DFT results

Formula, Space group, Theory, Bulk modulus K [GPa]
K3PO4, "Pnma, No. 62", r2SCAN, 43
Ba3SiO, Pnma, r²SCAN+rVV10, 43
KNaTiGeO5, P1, r2SCAN, 17
Ti2CdN, P63/mmc, r2SCAN, 142
Nd2Ir2O7, R-3, r2SCAN, 162
K5Th4Ir12Si12, "Cmmm, No. 65", r²SCAN+rVV10, 27
Os5ZnAl7, "I4mm, No. 107", r2SCAN, 212
BeTiN2, "P6_3mc, No. 186", r2SCAN, 238
Ca2NiAlO5, "Ima2, No. 46", r2SCAN, 147
Ca6Cu16Al7, "Fm-3m, No. 225", r2SCAN, 81
LaTiGe3, "P6_3/mmc, No. 194", r2SCAN, 97
Zr2Ag2Al, "P4/mbm, No. 127", r2SCAN, 117
Pd17Se2, "Amm2, No. 38", r2SCAN, 143
K3VSe4, Pnma, r²SCAN+rVV10, 20
CsAgZn12Al2, "P321, No. 150", r²SCAN+rVV10, 59
Y2SnSb, "R-3m, No. 166", r2SCAN, 60